Simulation summary

When MnMg15 [P-6m2] is calculated with DFT-PBEsol, the near-Fermi-level density of states (DOS, window half-width ≈ 0.4 eV) is 0.479 states/eV per atom, the spin polarisation of the electronic states near the Fermi level is -18.45 % and the highest spin magnetic moment among all atomic sites is 3.876 μ_B.

When Cu2AuSiS4 [I-42m] is calculated with MGGAC (remark: doubtful: the average over energy may be far from the value at the Fermi level itself, and can even change the other way), the near-Fermi-level density of states (DOS, window half-width ≈ 0.4 eV) is 0.534 states/eV per atom.

When WV2Si6 [C222] is calculated with DFT (LDA), the near-Fermi-level density of states (DOS, window half-width ≈ 0.4 eV) is 0.414 states/eV per atom.

We ran MS2 on substitutional Sb on the Ru site (Sb_{Ru}) in orthorhombic RuB2 (1 in 8) and found that its near-Fermi-level density of states (DOS, window half-width ≈ 0.4 eV) is 0.296 states/eV per atom.

When substitutional Pb on the Ti site (Pb_{Ti}) in Ti2NAs [P63/mmc] (1 in 16) is calculated with r²SCAN+rVV10+SOC, the near-Fermi-level density of states (DOS, window half-width ≈ 0.4 eV) is 0.420 states/eV per atom.

When substitutional In on the Sn site (In_{Sn}) (next to 2 Ge and 2 Sn) in Sn3SiGe4 [Pmm2] (1 in 12) is calculated with DFT-HSE06, the near-Fermi-level density of states (DOS, window half-width ≈ 0.4 eV) is 0.089 states/eV per atom.

When substitutional Ge on the Ga site (Ge_{Ga}) (site 4 of 5) in Al3Ga5N5P3 [P3m1] (1 in 15) is calculated with DFT (LDA), the near-Fermi-level density of states (DOS, window half-width ≈ 0.4 eV) is 0.111 states/eV per atom.

When a neutral Nb vacancy (site 2 of 6) in Nb14WRh [Cmmm] (32-atom cell) is calculated with HISS, the near-Fermi-level density of states (DOS, window half-width ≈ 0.4 eV) is 0.852 states/eV per atom.